Computed values

r2SCAN+rVV10//rev-vdW-DF2 run on Al(CH3)2Cl adsorbed on Al-terminated Al3Ta(110) (remark: the same calculation in rev-vdW-DF2 missed its lab check on binding energies) finished: harmonic Gibbs free energy of adsorption at 10 Pa and 200 °C = -0.31 eV, harmonic Gibbs free energy of adsorption at 10 Pa and 300 °C = -0.03 eV, harmonic Gibbs free energy of adsorption at 10 Pa and 400 °C = 0.25 eV
r2SCAN+rVV10 run on CH3-terminated a-SiO2 (a proxy for SiOCH, with Si-CH3 and OH coverages of 2.8 and 1.4 nm⁻², respectively) holding the species formed in O-H* + MoF6 → O-MoF5* + HF, reaction MoF5* + H2 → MoHF4* + HF, simulation cell cross-section 1.45 nm² (remark: one patch of a glass that a learned potential made; the slab may have a lower form) finished: d_Mo-H (new bond, product state) = 1.67 Å
r2SCAN+rVV10 run on substrate-free HfO2 film with a thickness of 8 cation layers, cut parallel to the (011) plane of the polar Pca21 crystal, c as polar axis, positive polar surface decorated with Cl⁻ and negative one with H⁺, areal density 1 per 37 Å² each (remark: not checked against measurements) finished: average bond distance in metal layer 7 counting from the positively polarised surface = 2.137 Å, average bond distance in metal layer 8 counting from the positively polarised surface = 2.080 Å
r2SCAN meta-GGA run on amorphous oxide with a metal composition of In:Ga:Zn = 1:3:2, O atom (bonded to 1 In, 1 Ga and 1 Zn; 3.62 Å from the defect) at interstitial H (charge +1; as a hydroxyl; nearest metals Zn at 2.5 Å, In at 2.5 Å, Ga at 2.5 Å, Zn at 2.6 Å and In at 2.7 Å) (remark: not checked against measurements; a learned potential made the glass; without the cell's charged background, about 0.2 eV higher per unit of positive charge; with the core hole its sign may differ) finished: O 1s binding energy shift without final-state effects, relative to the O average in the defect-free film = -0.04 eV, initial-state contribution to the O 1s binding energy shift, referenced to the same atom with no defect present = 0.08 eV
HISS run on InGaZnO4 in #10, N substitutional on O, cation-ordered structure, O site coordinated by 2 Ga + 2 Zn (mean distance 1.99 Å), total magnetic moment 2 μB for q = +3 and 1 μB for q = +2 (remark: one charge is never the lowest (negative U); the spin is unsure; an unsure charge correction; this method missed its lab check) finished: E(3+/2+) - E_VBM = 1.57 eV, E_CBM - E(3+/2+) = 2.47 eV
ωB97M-V with measured sublimation enthalpies and rev-vdW-DF2's formation energy of the solid run on reaction Rh(acac)3(g) + Al(CH3CH(CH2)CH3)3(g) → RhAl(s) + 3 CH2CCH2(g) + 6 C2H4(g) + 6 CO(g) + 6 H2(g), acac: acetylacetonate (remark: this method missed its lab check) finished: 298 K reaction enthalpy = 14.09 eV
scalar-relativistic r2SCAN run on pair of neutral Be and Pb atoms in vacuum, different orbitals for different spins, lowest state found finished: total spin squared ⟨S²⟩ at an interatomic distance of 0.15 Å = 0.00, total spin squared ⟨S²⟩ at an interatomic distance of 0.2 Å = 0.00, total spin squared ⟨S²⟩ at an interatomic distance of 0.25 Å = 0.00, total spin squared ⟨S²⟩ at an interatomic distance of 0.3 Å = 0.00, total spin squared ⟨S²⟩ at an interatomic distance of 0.35 Å = 0.00, total spin squared ⟨S²⟩ at an interatomic distance of 0.4 Å = 0.00
r2SCAN meta-GGA run on amorphous oxide with a metal composition of In:Ga:Zn = 10:1:1, In atom (bonded to 6 O; to 5 O without the defect; 3.63 Å from the defect) at an O vacancy holding one H (charge -1; as H on metal; the missing O was bonded to 3 In; nearest metals In at 2.1 Å, In at 2.2 Å, In at 2.4 Å, Ga at 2.9 Å and In at 3.5 Å) (remark: not checked against measurements; a learned potential made the glass; it may ionize in a larger cell; metals trap two of the electrons, and in HSE06 such forms are almost never as stable as charge +1; includes a lasting rearrangement of the glass; without the cell's charged background, about 0.2 eV higher per unit of positive charge; with the core hole its sign may differ) finished: In 1s binding energy shift without final-state effects, relative to the In average in the defect-free film = -0.34 eV, initial-state contribution to the In 1s binding energy shift, referenced to the same atom with no defect present = -0.20 eV